Computed values

| compound | system | theory | remark | ⁵⁵Mn isotropic hyperfine coupling constant [MHz] | uniaxial hyperfine parameter b of manganese-55 (defined by A∥ = a + 2b) [MHz] |
|---|---|---|---|---|---|
| gallium(III) nitride | defect pair of arsenic on the nitrogen site and manganese on the gallium site, charge +2, spin 1, about C3v symmetry, nucleus: Mn with 3 N at 1.80 to 1.81 Å and 1 As at 2.23 Å, part of the defect and with the most spin | r2SCAN on HSE06 geometries | transition-metal guests' couplings missed their lab check; the orbital term is left out, and may be large | -31.2 | 39.4 |